A Si atom (bonded to 4 Ta of the surface) of reacted Si2Cl6 (split into ClSi (on Ta), 5 × Cl (on Ta) and Si (on Ta)) on clean (110) surface of tantalum (coverage 0.81 × 10¹⁴ cm⁻²) was studied in RPBE ΔSCF on r²SCAN+rVV10 geometries (remark: its lab check passed, but had no case like this; other products may be lower), where its binding energy of the Si 2p3/2 photoemission line (zero at the Fermi level, calibrated using one measured line) equals 97.92 eV.
The reaction CH3* + H* → CH4(g) (recombinative desorption) at two neighbouring top atoms (In-CH3 and In-H) on H/InN(0001), with the reaction site excluded from the H coverage (θ_H = 0.75 ML, cell area 1.30 nm²) was studied in HSE06-D3(BJ)//r²SCAN+rVV10 (remark: r2SCAN+rVV10 missed its lab check on barriers; its electronic state is in doubt), where its barrier for the back reaction of the adsorbed products equals 1.62 eV.
Within RPBE, Sn replacing Au at the Σ7 (321)[-111] symmetrical tilt grain boundary in face-centred cubic Au (1 Sn atom per 0.32 nm² of GB, loaded normal to the GB at 0 K, lateral dimensions fixed, 44-site bicrystal, minimum width 5.1 Å, GB spacing 12 Å, strain relative to the clean bicrystal length, tension positive) (remark: not fully relaxed) is found to have a σn at ε = 12% of 3.8 GPa, a σn at ε = 15% of 3.5 GPa and a σn at ε = 18% of 3.8 GPa.
A surface Al atom (bonded to 4 O; 2.4 Å below the adsorbate-free surface's top heavy atom) beside intact adsorbed AlCl3 on bare non-crystalline Al2O3 (coverage 0.90 × 10¹⁴ cm⁻²) was studied in PBEsol ΔSCF on r²SCAN+rVV10 geometries (remark: its lab check passed, but had no case like this; one small patch, and a learned potential made the glass; partly dissociated, with a bond stretched by over 18%; its calibration, in a metal, may not carry over; a bond of the surface opens), where its Al 2p3/2 binding energy (referenced to the vacuum level of the adsorbate-free surface, calibrated to one measured line) equals 80.33 eV.
Within r²SCAN+rVV10, Y- and Cl-doped o-ZrO2 (Pca2₁), Y on 3.12% of cation sites and Cl on 1.56% of anion sites (stress-free, one Zr31YO63Cl SQS, monodomain, 1 = long axis, 3 = polarization direction with fluorite as the nonpolar reference) (remark: not checked against measurements) is found to have a piezoelectric coefficient e33 of -1.69 C/m², a piezoelectric coefficient e31 of -1.71 C/m², a piezoelectric coefficient e32 of -1.90 C/m², a piezoelectric coefficient e15 of -0.28 C/m² and a piezoelectric coefficient e24 of 0.68 C/m².
Within r²SCAN+rVV10, rock salt AlN with Si on 2.08% of the cation sites and C on 2.08% of the anion sites (stress-free, one quasi-random Al47SiCN47 cell) (remark: the same calculation in HSE06 missed its lab check) is found to have a theoretical E_gap (counting any defect levels) of 4.65 eV.
A complex of a missing oxygen atom and niobium substituting for zirconium in monoclinic ZrO2 (P2_1/c, #14) (lowest-energy configuration for each charge state) was studied in r²SCAN (remark: not checked against measurements), where its acceptor level (0/-1) above Ev equals 3.82 eV, its pressure dependence of the (0/-1) level above EV, d(ET − EV)/dP equals 24 meV/GPa and its pressure coefficient of EC − ε(0/-1) equals -23 meV/GPa.
(Ca, Si) co-doped layered hexagonal AlN with 16.7% Ca and 16.7% Si on the cation sites, layers held flat (εxx = εyy = 0% referred to the wurtzite phase's (0001) plane, one SQS realization, Al32Ca8Si8N48) was studied in HSE06 on r²SCAN+rVV10 geometries (remark: not checked against measurements), where its energy referenced to the wurtzite film equals 483.9 meV per formula unit.